DFT results

monoclinic Ag2AsPSe2 (P2_1/m, monoclinic), m/n superlattice, m = 1, n = 1
functional: PET-MAD-S 1.6 (machine-learned potential)
mean atomic volume: 24.3 Å3/atom

tetragonal Ga2Al2Co2Mn (P4mm, tetragonal), m/n superlattice, m = 1, n = 1
functional: LDA
net magnetic moment μ: 0.19 μB/atom

orthorhombic Nb2NaLiSe6 (Amm2, orthorhombic)
functional: r2SCAN
mean atomic volume: 34.4 Å3/atom

trigonal HgCdC2N4 (P-3m1, trigonal), m/n superlattice, m = 3, n = 3
functional: r2SCAN+D3(BJ)
electron effective mass: 1.01 m_0

orthorhombic YSe2 (Immm, orthorhombic)
functional: r2SCAN-L
real refractive index (193 nm): 1.763
absorption index k at 193 nm: 2.187

cubic Fe2NbMg (Fm-3m, cubic)
functional: r2SCAN
remark: doubtful
formation energy per atom: 0.25 eV/atom

tetragonal CdSrSb2 (P4/nmm, tetragonal)
functional: r2SCAN
mean atomic volume: 29.9 Å3/atom

hexagonal InNiTi (P6_3/mmc, hexagonal)
functional: r2SCAN
average DOS within approximately ±0.4 eV of the Fermi level: 0.748 states/eV per atom

cubic InCuAgSc (F-43m, cubic)
functional: LDA
mean atomic volume: 16.6 Å3/atom

Hf2Pd2Ni2ZnGa (P-4m2), 1 + 1 superlattice
functional: MACE-MPA-0 (machine-learned potential)
mean atomic volume: 15.3 Å3/atom

tetragonal Pd3Sc2Y (P4/mmm, tetragonal)
functional: LDA
average DOS within approximately ±0.4 eV of the Fermi level: 0.703 states/eV per atom

Zr2SnPt (C2/m), 2 + 2 superlattice
functional: MACE-MPA-0 (machine-learned potential)
isotropic shear modulus μ (Hill approximation): 37.04 GPa
E_Hill: 100.9 GPa
Hill-averaged Poisson ratio: 0.363
longitudinal wave speed c_L in a polycrystal: 4.225 km/s
transverse wave speed c_T in a polycrystalline solid: 1.962 km/s
θ_D from the mean sound velocity: 236.9 K

orthorhombic GaNiPdPt (Pmmm, orthorhombic)
functional: PBEsol
mean atomic volume: 13.4 Å3/atom

VPdPt (Pmmm), 1 + 1 superlattice
functional: r2SCAN
average bond length from Pd to its 12 closest atoms: 2.721 Å

orthorhombic Ga2ZnSe2S2 (Cmm2, orthorhombic), m/n superlattice, m = 1, n = 1
functional: HSE06
remark: doubtful
hole conductivity effective mass (directional harmonic mean): 0.614 m_0

monoclinic VTiB2 (C2/m, monoclinic), m/n superlattice, m = 4, n = 4
functional: r2SCAN
average DOS within approximately ±0.4 eV of the Fermi level: 0.427 states/eV per atom

Ti2FeIr (Fm-3m)
functional: PBEsol
mean atomic volume: 13.7 Å3/atom

BaCdSb2 (P4/nmm)
functional: PBEsol+D3(BJ)
mean atomic volume: 28.9 Å3/atom

monoclinic V2BiInO8 (P2/c, monoclinic), m/n superlattice, m = 2, n = 2
functional: r2SCAN
electron effective mass: 1.44 m_0

tetragonal MnCaSbH (P4/nmm, tetragonal)
functional: OFR2
remark: not the ground state; doubtful: it includes the strain energy of another functional's geometry
formation energy per atom: -0.49 eV/atom

triclinic FeAgCl3I (P1, triclinic)
functional: MACE-MPA-0 (machine-learned potential)
formation energy per atom: -0.72 eV/atom

Ca2LiCdGa6 (P-4m2), 2 + 2 superlattice
functional: PBEsol
average DOS within approximately ±0.4 eV of the Fermi level: 0.297 states/eV per atom

orthorhombic ordered Al0.5In0.5Se (Pmmn, orthorhombic), m/n superlattice, m = 2, n = 2
functional: r2SCAN
average bond length from Al to its 6 closest atoms: 2.607 Å

hexagonal InBiO3 (P6_3/mmc, hexagonal)
functional: GW (G0W0@PBEsol)
computed E_gap: 1.85 eV